1. NbMoSe₂Te₂ in P3m1: rev-vdW-DF2 N(E) within ~0.2 eV of E_F 0.571 states/eV per atom
2. half-Heusler IrMnSb in F-43m, +0.75% biaxial strain in the (111) plane: PBEsol N(E) within ~0.2 eV of E_F 0.448 states/eV per atom, mean magnitude of the group velocity on the Fermi surface 4.201 10⁵ m/s, spin polarization P close to the Fermi level 61.30 %, max. atomic spin moment m_s 3.220 μ_B, E_strained − E_unstrained 1.423 meV atom⁻¹, average in-plane stress (σ_xx + σ_yy)/2 (tensile > 0) 1.632 GPa